Computed values

Crystal	Space group	System	Method	Remark	Result
C5Ti8	R-3m, no. 166	ε_[0001] = -1.5%, uniaxial	PET-OMAD-S (machine-learned potential)	-	strain-induced change in total energy 2.098 meV/atom; longitudinal stress in uniaxial tension (+) or compression (−) -4.016 GPa
S3Se3Sn2Ti	-	two-dimensional (2D) nanosheet, uniaxially strained by +1% along a shortest lattice vector, transverse dimensions unchanged	WC	-	strain-induced change in total energy 0.500 meV/atom; 2D uniaxial stress σ (positive in tension) 0.597 N/m
W2Mo2S3Te5	Pm	+1.5% uniaxial strain along [100]	PET-MAD-S 1.6+D3(BJ) (machine-learned potential)	-	strain-induced change in total energy 2.113 meV/atom; longitudinal stress in uniaxial tension (+) or compression (−) 1.964 GPa
Co6TiW	P4/mmm, no. 123	under biaxial strain of +2.25% in the (001) plane, other dimensions fixed	PET-OMat-S (machine-learned potential)	-	strain-induced change in total energy 16.37 meV/atom; average in-plane stress (σxx + σyy)/2 (tensile > 0) 9.527 GPa
CHf3N3V	Amm2, no. 38	+3% [010]/[001] shear strain	DFT (LDA)	doubtful	strain-induced change in total energy 4.624 meV/atom; σ_shear 4.611 GPa
SSe3Ta2	R3m, no. 160	ε_biax = -1.5% in the (0001) plane	PBE+D3(BJ)	-	strain-induced change in total energy 6.424 meV/atom; average in-plane stress (σxx + σyy)/2 (tensile > 0) -3.339 GPa
GaIr2Sb	P-6m2, no. 187	+4.5% [11-20]/[1-100] shear strain	PET-MAD-S 1.6 (machine-learned potential)	-	strain-induced change in total energy 2.123 meV/atom; σ_shear 0.892 GPa
lithium hydroxide	R3m, no. 160	ε_[0001] = -1.5%, uniaxial	DFT-PBEsol	-	strain-induced change in total energy 0.750 meV/atom; longitudinal stress in uniaxial tension (+) or compression (−) -1.535 GPa
AsGa3In2P4	Imm2, no. 44	ε_biax = +0.8% in the (010) plane	PET-OMat-S+D3(BJ) (machine-learned potential)	-	strain-induced change in total energy 1.376 meV/atom; average in-plane stress (σxx + σyy)/2 (tensile > 0) 1.172 GPa
BaSrTi2O6	Imm2	+1.2% biaxial strain in the (010) plane	MACE-MPA-0 (machine-learned potential)	-	strain-induced change in total energy 1.787 meV/atom; average in-plane stress (σxx + σyy)/2 (tensile > 0) 1.748 GPa
SrPbHfTiO6	Pmmm	+3% biaxial strain in the (001) plane	PET-OMAD-S+D3(BJ) (machine-learned potential)	-	strain-induced change in total energy 22.11 meV/atom; average in-plane stress (σxx + σyy)/2 (tensile > 0) 8.889 GPa
Ti2VWSi8	C222	-3% biaxial strain in the (001) plane	DFT (r2SCAN)	doubtful	strain-induced change in total energy 35.55 meV/atom